First-principles data

ωB97M-V/C-PCM//B3LYP-D4 run on H2O2 cleavage of the Sc-N bond in Sc(OH)2(H2O)-NHSc(OH)2(H2O), a cluster model of ScN, in aqueous solution, with the O-O bond of H2O2 left intact, plus 3 explicit H2O, etchant conc. 1 M, route beginning with attachment of the incoming group to the metal (remark: this method missed its lab check; includes the metal's uptake of water; the metal may hold too few waters; forms with a further bridge, which can be much lower, were left out) finished: Gibbs free energy of the reactant complex relative to the separated reactants at 25 °C = -89.4 kJ mol⁻¹, activation free energy ΔG‡ from the isolated reactants to TS1 at 25 °C (H transfer with formation of the Sc-O bond) = -58.4 kJ mol⁻¹, free energy at 25 °C of the intermediate with the bond unbroken and a new non-aqua ligand on the metal centre, relative to the isolated reactants = -113.2 kJ mol⁻¹, ΔG‡ of the second TS (Sc–N scission with H transfer, 25 °C) measured from the separated reactants = -56.7 kJ mol⁻¹, Gibbs free energy change from the separated reactants to the product complex at 25 °C = -166.2 kJ mol⁻¹
RPBE//r²SCAN+rVV10 run on slab of GaN(0001) passivated with NH2 on ¾ of its uppermost Ga atoms and NH3 on the remaining ¼, at an added HF coverage of 7.6 per nm², removal of one surface atom as NH3(g), 1.05 nm² surface cell (remark: not checked against measurements; an upper bound; the polar slab has an unscreened field) finished: lowest removal energy found among the sites, with any ligands supplied by the surface = 0.05 eV
PBEsol on HSE06 geometries run on cubic Y2O3, complex formed by an O self-interstitial and an O self-interstitial (O_i–O_i), charge +1, spin 1/2, about C1 symmetry, nucleus: O with 4 Y at 2.21 to 2.33 Å, 2.88 Å from the atom with the most spin finished: isotropic part of the ¹⁷O hyperfine tensor = -3.00 MHz, anisotropic ¹⁷O hyperfine coupling constant b (A∥ = a + 2b) = -5.17 MHz, oxygen-17 quadrupole coupling constant (QCC) = -0.96 MHz, Voronoi spin population of the atom = 0.032 electrons
ωB97M-V/C-PCM//B3LYP-D4 with no outer waters run on complexation of [Au(H2O)4]³⁺ by C10H12N2O8⁴⁻ in aqueous solution, forming [Au(C10H13N2O8)(OH)]⁻ and releasing 3 H2O, ligand, in any protonation state: ethylenediaminetetraacetate (remark: the same calculation in ωB97M-V/SMD missed its lab check) finished: base-10 logarithm of the binding constant K at 25 °C = 117.1
HSE06 run on fluorine substituting for oxygen in amorphous InGaZnO4 generated with a cooling rate of 270 K/ps, 3-site average, replaced O surrounded by 2 In and 1 Ga (remark: a learned potential made the glass; not checked against measurements; some of its traps are shallow in r2SCAN, and may ionise in a larger cell) finished: transition level ε(+/-) measured down from the CBM = -0.57 eV
rev-vdW-DF2 run on the reaction Al(CH3)2Cl2* + TiCl3* → Ti(CH3)Cl3* + Al(CH3)Cl2* on Al-terminated Al3Ti(110) (remark: this method missed its lab check; the barrier may be too low, as DFT didn't follow the whole path; only an estimate, as no saddle converged) finished: activation barrier from reactants adsorbed at infinite separation = 0.66 eV
HSE06 run on interstitial hydrogen near the GeO2/Ge(110) heterointerface, within amorphous GeO2, 5.6 Å off interface 2, attached to 1 O in charge state q = +1, to 1 O in charge state q = -1 (remark: one site in one model; its rebonding leaves an atom further out short of a bond; the H stays a proton, with its electrons on the stack's own atoms; this method missed its lab check) finished: effective electron correlation energy, U_eff, of the defect in charge state 0 = -0.44 eV
LAK on r²SCAN geometries run on a-InGaZnO (In:Ga:Zn = 2:3:1), O atom (bonded to 3 In; 2.85 Å from the defect) at interstitial H (charge -1; as a hydroxyl; nearest metals Ga at 2.5 Å, In at 2.7 Å, In at 2.8 Å, In at 3.0 Å and Ga at 3.0 Å) (remark: such values missed their lab check; a learned potential made the glass; it may ionize in a larger cell; metals trap two of the electrons, and in HSE06 such forms are almost never as stable as charge +1) finished: C_Q(¹⁷O) = 4.08 MHz
RPBE run on rock-salt TiC in Fm-3m, substitutional P impurity at the Ti site (P_Ti) (remark: not checked against measurements) finished: defect relaxation volume = -2.9 Å³, slope of the defect formation energy versus biaxial strain in the (001) plane (tensile positive) = 64 meV/%, strain coefficient of the formation energy for uniaxial stress along [100], tension positive = 26 meV/%
r2SCAN run on an extra Cl atom in amorphous W36Si14N50, mean over cells (remark: not checked against measurements; a cell of the glass isn't fully settled; the settled glass's own saddles weren't calculated, which makes the barrier unsure; leaves out a cell with no converged saddle; a learned potential made the glass) finished: zero-point correction to the activation energy of permeation from Cl2 gas = 0.02 eV, zero-point correction to the activation energy of diffusion = 0.00 eV
HSE06 run on monoclinic ZrO2, complex formed by a substitutional N impurity at the O site and a substitutional N impurity at the O site (N_O–N_O), charge -1, spin 1/2, on the O site with 4 Zr at a mean 2.21 Å and the O site with 4 Zr at a mean 2.21 Å, about Ci symmetry, nucleus: Zr with 6 O at 2.05 to 2.30 Å and 1 N at 2.18 Å, 2.18 Å from the atom with the most spin, mean of 2 alike (remark: this charge is never the stable one) finished: f component of the site's PAW-sphere spin magnetisation = 0.001 electrons
HSE06 on r²SCAN geometries run on Ga-Zn-O in the amorphous phase (Ga:Zn at. ratio 1:2), Ga atom (bonded to 4 O; 3.73 Å from the defect) at an O vacancy holding one H (charge +1; as H on metal; the missing O was bonded to 1 Ga and 2 Zn; nearest metals Ga at 1.8 Å, Zn at 1.9 Å, Zn at 2.6 Å, Zn at 3.4 Å and Ga at 3.4 Å) (remark: such values missed their lab check; a learned potential made the glass; the sign means little, as η is near 1) finished: gallium-71 quadrupolar coupling C_Q = -10.8 MHz